Simulation summary

[HSEsol] zirconium diselenide (P2₁/m, monoclinic): calculated band gap = 1.09 eV [expt.: ZrSe2 (1T, P-3m1): band gap 1.1 eV]
[DFT (PBEsol)] Y₂CuAgSe₄ (Cm, monoclinic) (remark: doubtful): static dielectric constant = 16.3
[HISS] Cd3Zn2STe4 (Cm), -1.2% biaxial strain in the (010) plane: volume = 29.6 Å³/atom
[DFT (PBEsol)] Ba₂ZnAl (P4/mmm, tetragonal): density of states within about 0.2 eV of the Fermi level = 0.734 states/eV per atom, mean Fermi velocity = 4.282 10⁵ m/s, shear modulus (Hill average) = 17.36 GPa, Young's modulus (Hill average) = 42.41 GPa, elastic constant C11 = 53.84 GPa, elastic constant C12 = 4.02 GPa
[optPBE-vdW] In3AlP2As2 (Amm2) (remark: without LO-TO splitting): highest zone-center phonon = 344 cm-1
[DFT (PBEsol)] MgCd₃S₄ (Pmm2, orthorhombic): volume = 24.1 Å³/atom
[DFT (r2SCAN)] RhTeS₂ (C2/m, monoclinic): lowest optical phonon at the zone centre (negative if imaginary) = 50.12 cm⁻¹
[DD-RSH-CAM] MgCN2 (I-42d): calculated smallest direct gap = 7.617 eV
[PET-OMAD-S (machine-learned potential)] Ga₄BSb₅ (Imm2, orthorhombic) (remark: without LO-TO splitting): highest zone-center phonon = 520 cm-1
[HSE12] Ag₁₀SiGe (Imm2, orthorhombic): calculated band gap = 0.00 eV
[PET-OMat-S (machine-learned potential)] Pb₅S₄Te (R3̄m, rhombohedral), biaxial ε∥ = +1%, (112̄0) plane: lowest optical phonon at the zone centre (negative if imaginary) = -32.82 cm⁻¹
[PET-MAD-S 1.6 (machine-learned potential)] CsLiZrBr4Cl2 (C2) (remark: without LO-TO splitting): highest zone-center phonon = 312 cm-1
[DFT (PBEsol)] HfTaNbC₂ (C2, monoclinic): volume = 13.5 Å³/atom
[hybrid DFT (HSE06)] Ta₂W₂Mo (C2/m, monoclinic) (remark: without LO-TO splitting): highest zone-center phonon = 231 cm-1
[DFT (r2SCAN)] gadolinium oxyfluoride (P4/nmm, tetragonal): largest spin moment on one atom = 6.925 μB
[rev-vdW-DF2] stannous oxide (Pmn2₁, orthorhombic), [100]–[001] shear strain: +1.2% (remark: doubtful: it relaxed to a cell whose proportions differ from the given one's by over 8%; without LO-TO splitting): highest zone-center phonon = 441 cm-1
[MS-PBEl] MgYCu₂Si₂ (P3̄m1, trigonal) (remark: doubtful: it includes the strain energy of another functional's geometry): formation energy = -0.42 eV/atom
[DFT (r2SCAN)] Sc₂ZnGeN₄ (I4̄, tetragonal), (110) biaxial strain, ε∥ = +2.4%, ε⊥ = 0: calculated band gap = 3.05 eV
[rVV10] TiTe2 (P63/mmc): density of states within about 0.2 eV of the Fermi level = 0.837 states/eV per atom
[PBEsol+D3] In₄P₃As (P3m1, trigonal), ε = +2.4% along [0001], all other strain components zero: calculated smallest direct gap = 0.220 eV
[DFT (PBEsol)] NbVB₂ (Pmc2₁, orthorhombic): volume = 10.1 Å³/atom
[DFT (r2SCAN)] In₃Al₃NP₅ (P3m1, trigonal), ε = +1.5% along [11̄00], all other strain components zero (remark: without LO-TO splitting): highest zone-center phonon = 518 cm-1
[AM05] Au₃Sn₂In (P6̄m2, hexagonal) (remark: doubtful: it relaxed to a cell whose proportions differ from the given one's by over 8%): volume = 21.4 Å³/atom
[DFT (PBEsol)] Nb8Ag (I4/mmm): elastic constant C33 = 259.3 GPa, elastic constant C44 = 48.52 GPa, Poisson's ratio (Hill average) = 0.386, longitudinal speed of sound in a polycrystal = 5.145 km/s, transverse speed of sound in a polycrystal = 2.215 km/s, elastic Debye temperature = 287.0 K